Calculated properties

Compound, System, Theory, Remark, Result
native-oxide model for ruthenium consisting of a disordered RuO2 layer on Ru(0001) with 3.8 OH per square nanometre, "reaction O-H* + HfCp2Cl2 → O-Hf(C5H5)2Cl* + HCl (HfCp2Cl2 = dichlorobis(cyclopentadienyl)hafnium), 1.57 nm² supercell", rev-vdW-DF2//r2SCAN+rVV10, not checked against measurements; its electronic state is in doubt; one patch of a glass that a learned potential made, "ΔE, separated reactants → adsorbed products -0.80 eV; reaction energy from the separated reactants to the separated products -0.29 eV; energy required to desorb the gaseous product 0.51 eV"
"amorphous Si3N4 with 4.3 NH2 and 4.3 NH per nm², carrying the product of N-H* + Ru(dmpd)2 → N-Ru(dmpd)* + Hdmpd", "reaction Ru(dmpd)* + H2 → RuH* + Hdmpd, 1.16 nm² supercell", HSE06-D3(BJ)//r2SCAN+rVV10, not checked against measurements; its edge-sharing tetrahedra may be unusually reactive; one patch of a glass that a learned potential made; the precursor's own reaction is doubtful; the slab has a lower form, "ΔE, separated reactants → adsorbed products 0.34 eV; reaction energy from the separated reactants to the separated products 2.24 eV; energy required to desorb the gaseous product 1.90 eV"
"model SiOCH: methylated a-SiO2, 2.8 Si-CH3 nm⁻², 1.4 OH nm⁻²", "reaction C2H3O2* + N2H4 → AcOH + NHNH2* at a full inhibitor layer of acetic acid (bound by AcOH + OH* → C2H3O2* + H2O; 0.7 per nm²), 1.45 nm² supercell", ωB97M-V//r2SCAN+rVV10, r2SCAN+rVV10 missed its lab check on layers' densities and losses; one patch of a glass that a learned potential made; the slab may have a lower form, "ΔE, separated reactants → adsorbed products -0.04 eV; reaction energy from the separated reactants to the separated products 0.44 eV; energy required to desorb the gaseous product 0.48 eV"
"NiSi(010) without adsorbates, in the Pnma convention that takes b as the shortest axis", "reaction MoCl5 → MoCl4* + Cl* at a full inhibitor layer of butanethiol (bound by BuSH → C4H9S* + H*; 4.4 per nm²), less one molecule per cell,, 1.13 nm² supercell", r2SCAN+rVV10, not checked against measurements; the reference layer relaxed to a lower form; the slab has a lower form, "ΔE, separated reactants → adsorbed products -2.00 eV"
bare copper(111), "reaction Hf(OiPr)4 → Hf(OiPr)3* + OiPr* (Hf(OiPr)4 = tetraisopropoxohafnium) at a full inhibitor layer of acetic acid (bound by AcOH → C2H3O2* + ½ H2; 6.7 per nm²), 1.48 nm² supercell", rev-vdW-DF2//r2SCAN+rVV10, "not checked against measurements; a product has no bond to the surface, and might desorb; a surface atom is drawn up, over an unknown barrier; the inhibitors move aside, over an unknown barrier", "ΔE, separated reactants → adsorbed products 0.61 eV"
TiN(111) surface with 1 ML of NH at the lattice positions of the next N layer, "reaction N-H* + Hf(NEtMe)4 → N-Hf(NEtMe)3* + HNEtMe (Hf(NEtMe)4 = tetrakis(ethylmethylamido)hafnium), 1.47 nm² supercell", rev-vdW-DF2//r2SCAN+rVV10, not checked against measurements, reaction energy from the separated reactants to the separated products -1.30 eV
"amorphous MoO3 with 4.1 OH per nm² (a model of molybdenum's native oxide), carrying the product of O-H* + Mo(NMe2)4 → O-Mo(NMe2)3* + HNMe2", "reaction Mo(NMe2)3* + H2 → MoH(NMe2)2* + HNMe2, 1.46 nm² cell", r2SCAN+rVV10, not checked against measurements; one patch of a glass that a learned potential made; the precursor's own reaction is doubtful, "ΔE, separated reactants → adsorbed products -0.04 eV"
amorphous Al2O3 with 7.2 OH per nm², "reaction O-H* + SiMe2(C2H4CF3)(NMe2) → O-SiMe2(C2H4CF3)* + HNMe2 (SiMe2(C2H4CF3)(NMe2) = (dimethylamino)dimethyl(3,3,3-trifluoropropyl)silane), 1.11 nm² cell", ωB97M-V//r2SCAN+rVV10, not checked against measurements; one patch of a glass that a learned potential made; the slab has a lower form, "ΔE, separated reactants → adsorbed products -2.11 eV; energy required to desorb the gaseous product 0.79 eV"
hydroxylated hexagonal La2O3(0001) slab with a surface OH concentration of 10.0 nm⁻², "reaction O-H* + Ru(dmbd)(CO)3 → O-Ru(CO)3(dmbd·H)* (Ru(dmbd)(CO)3 = tricarbonyl(2,3-dimethylbutadiene)ruthenium), 1.20 nm² supercell", rev-vdW-DF2//r2SCAN+rVV10, "not checked against measurements; other bonds change too; the slab has a lower form; the surface has many forms, and lower ones may exist", "ΔE, separated reactants → adsorbed products 0.62 eV"
bare tungsten(110), "reaction Mo(cht)(CO)3 → C10H7MoO3* + H* (by C-H scission; Mo(cht)(CO)3 = tricarbonyl(cycloheptatriene)molybdenum) at a full inhibitor layer of ethanol (bound by EtOH → C2H5O* + ½ H2; 6.7 per nm²), less one molecule per cell,, 1.48 nm² supercell", optB88-vdW//r2SCAN+rVV10, "not checked against measurements; the inhibitors move aside, over an unknown barrier; the reference layer relaxed to a lower form", "ΔE, separated reactants → adsorbed products 1.08 eV"
bare c-TaN(100) (distorted), "reaction C4H12NSi* + NH3 → C4H14N2Si + H* at a full inhibitor layer of bis(dimethylamino)dimethylsilane (bound by SiMe2(NMe2)2 → SiC4H12N* + C2H6N*; 1.3 per nm²), 1.54 nm² supercell", r2SCAN+rVV10, this method missed its lab check on layers' densities and losses; a structure isn't fully relaxed; its electronic state is in doubt; the ideal slab's distortion is peculiar to this cell, reaction energy from the separated reactants to the separated products 1.44 eV
"native oxide of Co metal (wurtzite CoO(0001) model, 5.7 bridging OH groups per nm²)", "reaction HfCl4 → HfCl3* + Cl* at a full inhibitor layer of (dimethylamino)trimethylsilane (bound by SiMe3(NMe2) + H* → SiC3H9* + C2H7N; 2.8 per nm²), 1.40 nm² supercell", rev-vdW-DF2//r2SCAN+rVV10, "not checked against measurements; a product has no bond to the surface, and might desorb; a surface atom is drawn up, over an unknown barrier; this method nearly closes the oxide's gap", "ΔE, separated reactants → adsorbed products -0.23 eV"
"OH/H-terminated Si(100)-(2×1) (one of each per dimer, all OH on the same side of the dimer row)", "reaction Si-H* + Ru(dmbd)(CO)3 → Si-Ru(CO)3(dmbd·H)* (Ru(dmbd)(CO)3 = tricarbonyl(2,3-dimethylbutadiene)ruthenium), 1.18 nm² supercell", r2SCAN+rVV10, not checked against measurements, "ΔE, separated reactants → adsorbed products -0.45 eV"
bare Mo(110), "reaction [C5H4N]* + MoO2Cl2 → Cl* + [C5H4N]MoO2Cl* at a full inhibitor layer of pyridine (bound by pyridine → C5H4N* + ½ H2; 4.6 per nm²), 1.54 nm² cell", optB88-vdW//r2SCAN+rVV10, not checked against measurements, "ΔE, separated reactants → adsorbed products -0.20 eV"
"amorphous WO3 with 4.1 OH per nm² (a model of tungsten's native oxide), carrying the product of MoF6 → MoF5* + F*", "reaction MoF5* + H2 → MoHF4* + HF, 1.46 nm² supercell", optB88-vdW//r2SCAN+rVV10, not checked against measurements; one patch of a glass that a learned potential made; the precursor's own reaction is doubtful, "reaction energy from the separated reactants to the separated products 1.07 eV; overall reaction energy, separated reactants to separated products (annealed surface) 0.98 eV"
amorphous HfO2 with 6.7 OH per nm², "reaction [C5H7O2]* + HfCpCl3 → Cl* + [C5H7O2]Hf(C5H5)Cl2* (HfCpCl3 = trichloro(cyclopentadienyl)hafnium) at a full inhibitor layer of acetylacetone (enol) (bound by Hacac + OH* → C5H7O2* + H2O; 3.3 per nm²), 1.19 nm² cell", r2SCAN+rVV10, not checked against measurements; in the adsorbed product the ligand only bridges to the surface; one patch of a glass that a learned potential made, "ΔE, separated reactants → adsorbed products -0.15 eV"
bare ruthenium(0001), "reaction MeSO3H → O3SMe* + H* (by O-H scission; MeSO3H = methanesulfonic acid), 1.01 nm² supercell", rev-vdW-DF2//r2SCAN+rVV10, not checked against measurements, "ΔE, separated reactants → adsorbed products -2.37 eV"
"AlN(0001), with NH2 on three in four of the top Al atoms and NH3 on the rest, carrying the product of N-H* + Ru(EtCp)(dmpd) → N-Ru(EtCp)* + Hdmpd", "reaction Ru(EtCp)* + H2 → RuH* + EtCpH, 1.00 nm² supercell", HSE06-D3(BJ)//r2SCAN+rVV10, not checked against measurements; the polar slab has an unscreened field; the precursor's own reaction is doubtful, "ΔE, separated reactants → adsorbed products 0.87 eV"
Cl-terminated Si0.5Ge0.5(100)-(2×1) (one Cl per dimer atom), "reaction Si3H8 → SiH(SiH3)2* + H*, 1.22 nm² supercell", HSE06-D3(BJ)//r2SCAN+rVV10, not checked against measurements; one random arrangement of the alloy, "ΔE, separated reactants → adsorbed products -0.06 eV"
H/Ge(100)-(2×1) at one H per dimer atom, "reaction Ge-H* + PH2(tBu) → Ge-PH(tBu)* + H2 (PH2(tBu) = (tert-butyl)phosphine), 1.28 nm² supercell", r2SCAN+rVV10, not checked against measurements, "ΔE, separated reactants → adsorbed products -0.51 eV; reaction energy from the separated reactants to the separated products -0.47 eV; energy required to desorb the gaseous product 0.03 eV"
bare Pt(111), "reaction [C2H3O2]* + MoO2Cl2 → Cl* + [C2H3O2]MoO2Cl* at a full inhibitor layer of acetic acid (bound by AcOH → C2H3O2* + ½ H2; 7.2 per nm²), 1.67 nm² cell", r2SCAN+rVV10, "not checked against measurements; a product has no bond to the surface, and might desorb", "ΔE, separated reactants → adsorbed products -0.41 eV"
amorphous Ta2O5 (4.7 OH nm⁻²) after the ligand exchange O-H* + RuCpEt(CO)2 → O-Ru(C5H5)(CO)2* + C2H6, "reaction Ru(C5H5)(CO)2* + H2 → RuH(CO)2* + CpH, 1.27 nm² supercell", r2SCAN+rVV10, not checked against measurements; one patch of a glass that a learned potential made; the slab has a lower form, reaction energy from the separated reactants to the separated products 1.00 eV
clean CoSi2(111) terminated by a Si-Co-Si trilayer, "reaction MoCl5 → MoCl4* + Cl* at a full inhibitor layer of aniline (bound by aniline → C6H6N* + H*; 3.6 per nm²), less one molecule per cell,, 1.10 nm² supercell", r2SCAN+rVV10, not checked against measurements, "ΔE, separated reactants → adsorbed products -3.37 eV"